## Y3MnO (P4/mbm)
r2SCAN+SOC results
D(E) averaged from about 0.2 eV below to about 0.2 eV above E_F: 0.698 states/eV per atom
maximum atom-resolved spin moment: 4.121 μ_B
maximum absolute m_orb over all atomic sites: 0.007 μ_B

## TiPd₂ (I4/mmm), at 5 GPa
AM05 results
D(E) averaged from about 0.2 eV below to about 0.2 eV above E_F: 0.676 states/eV per atom
mean magnitude of the group velocity on the Fermi surface: 3.368 10⁵ m/s